Calculated properties

crystal  system  functional  remark  result
the gas-phase reaction TiCpF3 → TiCpF2 + F  -  PBE0-D3(BJ)  -  bond dissociation enthalpy at 298 K 502.6 kJ/mol; reaction entropy at 298 K and 1 bar 167 J/(mol K)
Ru(0001) precovered with one monolayer of H in threefold fcc hollows  MoCl5 adsorbed, surface cell area 1.01 nm²  transition-state theory on r2SCAN+rVV10  not checked against measurements; another reaction may be faster; crowded by its periodic images; the adsorbed molecule is an ion  Arrhenius activation energy of molecular desorption (250 °C) 0.72 eV; log10 of the prefactor of molecular desorption in s⁻¹ (250 °C) 16.7; log10 of the rate constant of molecular desorption in s⁻¹ (150 °C) 8.1; log10 of the rate constant of molecular desorption in s⁻¹ (250 °C) 9.8; log10 of the rate constant of molecular desorption in s⁻¹ (350 °C) 10.9; log10 of the rate constant of molecular desorption in s⁻¹ (450 °C) 11.7
amorphous InGaZnO4  O atom (neighbours Ga at 1.85 Å (which has 4 O), Zn at 2.01 Å (4 O), Ga at 2.09 Å (5 O), Zn at 2.21 Å (5 O); 3.75 Å from the defect) at an O vacancy (charge 0; the missing O was bonded to 2 In and 1 Zn; nearest metals In at 1.8 Å, In at 1.8 Å, Zn at 2.9 Å, Zn at 3.4 Å and Ga at 3.6 Å)  r2SCAN with a full core hole  such values missed their lab check; a learned potential made the glass  shift of the onset of the O K-edge absorption (relative to the same atom without the defect) 0.42 eV; shift of the centroid of the O K-edge absorption (relative to the same atom without the defect) 0.10 eV
SiH2F(ads) → SiH2(ads) + F(ads) on Ni-terminated δ-Ni2Si(100) (axes b < a < c)  -  rev-vdW-DF2  not checked against measurements  reaction energy (each species adsorbed separately) 0.95 eV
bilayer of WSSe (S-W-Se from the bottom) on MoSe2 with its upper layer shifted 7/12 of the cell's long diagonal from AbA AcA stacking  sites lettered from the bottom, anions in capitals, strained to a common lattice, AbA BaB is at 1/3  r2SCAN+rVV10  not checked against measurements  energy relative to AbA BaB stacking 20.76 meV per unit cell; interlayer spacing between the facing atomic planes 3.298 Å; electrostatic potential step (vacuum above minus below) 662.1 mV
gaseous RuI2  name: ruthenium diiodide  binary-encounter-Bethe (BEB) theory on Hartree-Fock orbitals with an ωB97M-V threshold  not checked against measurements; its ionization threshold is unsure; Hartree-Fock's electronic state may differ from DFT's  total electron-impact ionization cross section at 10 eV 0.154 Å²; total electron-impact ionization cross section at 12 eV 1.67 Å²; total electron-impact ionization cross section at 15 eV 4.56 Å²; total electron-impact ionization cross section at 20 eV 8.29 Å²; total electron-impact ionization cross section at 30 eV 12.4 Å²; total electron-impact ionization cross section at 50 eV 14.8 Å²
an O vacancy near the interface of amorphous Al2O3 on amorphous In3GaZn2O8  2.6 Å into the amorphous In3GaZn2O8 from interface 1, at a site bonded to 3 In + 1 Zn  r²SCAN  one site in one model; one charge is only metastable; the glass itself may hold the carrier; the defect moves or rebonds away from this site; a lower structure may be missing; the same calculation in HSE06 missed its lab check  transition level above valence band of amorphous In3GaZn2O8 (+2/0) 1.19 eV
Al(CH3)Br(a) → AlBr(a) + CH3(a), Al3Sc(111), Al/Sc termination  -  optB88-vdW//rev-vdW-DF2  the same calculation in rev-vdW-DF2 missed its lab check  activation barrier from the adsorbed reactant 1.18 eV